First-principles data

| Crystal | Symmetry | Method | Cohesive energy (E_coh) [eV atom⁻¹] | experiment |
|---|---|---|---|---|
| CsCl-type rubidium hydride | - | AFQMC | 1.804 | RbH (Fm-3m): cohesive energy 82.8 kcal/mol (298 K) |
| rhombohedral KBiTe2 | R3m, No. 160 | AFQMC | 2.747 | - |
| SrBePH | P3m1 | AFQMC | 3.626 | - |
| MgO (magnesium monoxide) | - | AFQMC | 5.183 | cohesive energy 993 kJ/mol |